When rhombohedral Mg₆ZnO₇ (space group R3̄m) is calculated with PET-MAD-S 1.6 (machine-learned potential), the shear modulus (Hill average) is 120.2 GPa, the Young's modulus (Hill average) is 289.5 GPa, the elastic constant C11 is 341.0 GPa, the elastic constant C12 is 80.73 GPa, the elastic constant C13 is 67.88 GPa and the elastic constant C33 is 352.7 GPa.
When hexagonal V₄AuSiC₂ (space group P6̄m2) is calculated with HSE06, the density of states within about 0.2 eV of the Fermi level is 0.426 states/eV per atom.
We ran optB88-vdW on SrCuO2 (space group Cmcm) (at 5 GPa) and found that its density of states within about 0.2 eV of the Fermi level is 0.175 states/eV per atom.
When orthorhombic SiSSe (space group Ima2) (+2% biaxial strain parallel to (010)) is calculated with SCAN+rVV10 (remark: doubtful: it relaxed to a cell whose proportions differ from the given one's by over 8%), the calculated smallest direct gap is 2.799 eV.